Computed values

| Crystal | Symmetry | System | Functional | Remark | Result |
|---|---|---|---|---|---|
| gaseous WO | - | name: tungsten monoxide | B2GP-PLYP-D3(BJ)//ωB97X-D3(BJ) | this method's mean absolute error is over its lab check's limit; includes a large, rough spin-orbit shift; a ground state's spin is unsure | adiabatic electron affinity 0.84 eV |
| non-crystalline In-Ga oxide of metal composition In:Ga = 1:2 | - | Ga atom (with a share of the trapped electrons; neighbours O at 1.86, 1.93 and 2.01 Å; nearest metal Ga at 2.59 Å; 2.78 Å from the defect) at interstitial H (charge -1; as a hydroxyl; nearest metals Ga at 2.5 Å, In at 2.7 Å, Ga at 2.8 Å, Ga at 3.0 Å and In at 3.1 Å) | r²SCAN ΔSCF | not checked against measurements; a learned potential made the glass; metals trap two of the electrons, and in HSE06 such forms are almost never as stable as charge +1; without the cell's charged background, about 0.2 eV higher per unit of positive charge | core-level Ga 2p binding-energy shift (relative to its element's mean in the defect-free film) -0.77 eV |
| cubic CoSi2 | Fm-3m | cleavage through a sheet of N on Si sites in the (111) plane, CaF2-type structure, N areal density 2.05 nm⁻² or 1 per 4 in-plane primitive cells, neutral supercell, cut between layers spaced 1.53 Å, Si outermost on both faces, N residing on the relaxed cleaved surface | r2SCAN | r2SCAN probably overstates the clean faces' magnetism | work function (of the face with N) 5.03 eV |
| amorphous Ga-Zn oxide (Ga:Zn = 5:1) | - | O atom (neighbours Ga at 1.86 Å (which has 4 O), Ga at 1.90 Å (5 O), Ga at 2.13 Å (5 O), Zn at 2.15 Å (3 O); 3.45 Å from the defect) at an O vacancy (charge 0; the missing O was bonded to 2 Ga and 1 Zn; nearest metals Zn at 1.6 Å, Ga at 1.7 Å, Ga at 1.7 Å, Ga at 3.2 Å and Ga at 3.7 Å) | r2SCAN | not checked against measurements; a learned potential made the glass; with the core hole its sign may differ | initial-state O 1s binding-energy shift (relative to its element's mean in the defect-free film) -0.08 eV; initial-state O 1s binding-energy shift (relative to the same atom without the defect) 0.26 eV |
| an O vacancy holding one H in amorphous In-Ga-Mg oxide (In:Ga:Mg = 1:1:1) | - | charge 0, with H bonded to Ga at 1.60 Å, Ga at 1.96 Å, and 2.79 Å from the nearest O | r2SCAN | a learned potential made the glass | Bader charge of H -0.42 e |
| α-Al2O3 | R-3c | zirconium-hydrogen pair (Zr_Al–H_i), charge -2, spin 1, about C3 symmetry, nucleus: Al with 6 O at 1.84 to 1.98 Å, 4.77 Å from the atom with the most spin, mean of 3 alike | DD-PBE0 on HSE06 geometries | the sign means little, as η is near 1 | quadrupole coupling eQVzz/h of ²⁷Al 2.36 MHz |
| reaction TiCpCl3* + H* → TiCpCl2* + HCl* on N/Ti-terminated TiN(100) | - | - | rev-vdW-DF2 | this method missed its lab check; an adsorbed state has a lower form, perhaps behind a barrier; only an estimate, as no saddle converged; a reactant or product has no intact minimum | activation barrier from the separately adsorbed reactants 0.64 eV |
| the gas-phase oxidative addition Pt(acac)2 + N2H4 → Pt(acac)2(NH2)2 | - | acac: acetylacetonate | ωB97M-V//ωB97X-D3(BJ) | spin-contaminated | Eckart tunneling factor at the highest transition state (100 °C) 1.3; Eckart tunneling factor at the highest transition state (200 °C) 1.2; Eckart tunneling factor at the highest transition state (300 °C) 1.1; Eckart tunneling factor at the highest transition state (400 °C) 1.1 |
| β-Si3N4(0001) with 6.0 F and 6.0 NH per nm² | - | one impact of a neutral 50 eV Ar atom, incident along the normal, on a line that passes 0.15 Å from H 0.7 Å above the top and 0.52 Å from N 0.2 Å below the top, slab at 0 K | r2SCAN | not checked against measurements; one trajectory, not a mean | lasting energy change (of the relaxed slab and whatever left it, at rest, over the untouched slab and the free projectile) 4.95 eV |
| ZrHfO4 | Pc | tungsten-vacancy pair (W_Hf–Va_O), polar orthorhombic phase, Hf and Zr in alternate (001) planes, charge 0, spin 1, on the O site with 2 Hf and 2 Zr at a mean 2.19 Å, about C1 symmetry, nucleus: Zr with 7 O at 2.04 to 2.29 Å, 3.46 Å from the atom with the most spin | r²SCAN on HSE06 geometries | hardly checked against measurements for such a metal; the isotropic part is numerically unsure by about 3 MHz; the isotropic part lacks core polarization; in a test radical the isotropic part was over 25% off the all-electron value | isotropic ⁹¹Zr hyperfine coupling a -4.93 MHz |
| a free-standing (010) film of 6 cation layers cut from polar orthorhombic (Pca21) HfO2 | - | polar axis c, with 1 NH3 taken up on each face per 26 Å² cell | r²SCAN+rVV10 | not checked against measurements; the bare film is only metastable; sensitive to the arrangement of H | change in ionisation energy from the bare film (from the bulk band edge, mean of both faces) -2.13 eV |
| 4H-SiC | P63mc | sulfur-sulfur pair (S_C–S_C), 4H polytype, charge +1, spin 1/2, on the hexagonal site of C and the quasi-cubic site of C, about Cs symmetry, nucleus: S with 4 Si at 2.12 to 2.29 Å, part of the defect, 2.29 Å from the atom with the most spin | r²SCAN on HSE06 geometries | the isotropic part lacks core polarization | isotropic ³³S hyperfine coupling a 44.0 MHz; axial ³³S hyperfine coupling b (A∥ = a + 2b) 0.93 MHz |
| single Ca atom on unsupported 1H-phase WS2 monolayer with one substitutional O at an upper-face S site | - | transition state for permeation through the layer | r²SCAN+rVV10 | - | shortest Ca-S distance 2.44 Å; deformation energy of the sheet 8.20 eV |
| hydroxylated (0001) face of La2O3 in the hexagonal phase with an areal density of 10.0 OH per nm² | - | band of the antisymmetric La-O stretch of O bonded to Hf and three La (one mode per cell) at the reacting site after the step O-HfCl3* + H2O → O-HfCl2(OH)* + HCl (earlier: HfCl4 binds at O-H and loses Cl as HCl), 1.2 nm² surface cell | r²SCAN+rVV10 | one of several forms of this termination; the product may have lower forms; less sure, as it couples to atoms that were held | share of the named motion in the band 67 % |
| the gas-phase dissociative electron attachment e⁻ + NbPhF4 → NbPhF3⁻ + F | - | - | PBE0-D3(BJ)//ωB97X-D3(BJ) | not checked against measurements; a ground state's spin is unsure | thermochemical threshold energy at 0 K 3.92 eV |
| amorphous In-Ga-Zn oxide (In:Ga:Zn = 3:1:2) | - | In atom (with a share of the trapped electrons; neighbours O at 2.23, 2.25, 2.28 and 2.30 Å; nearest metal Zn at 3.10 Å; 1.66 Å from the defect) at an O vacancy with one H 3.3 Å away (charge -1; as H on metal; the missing O was bonded to 3 In and 1 Zn; the metals nearest to the vacant site are In at 1.7 Å, In at 2.1 Å, In at 2.5 Å, In at 2.7 Å and Zn at 3.7 Å) | HSE06 on r²SCAN geometries | such values missed their lab check, which had only other elements; a learned potential made the glass; it may ionize in a larger cell; metals trap two of the electrons, and in HSE06 such forms are almost never as stable as charge +1; the sign means little, as η is near 1 | quadrupole coupling C_Q of ¹¹⁵In 88 MHz; field-gradient asymmetry η 0.73 |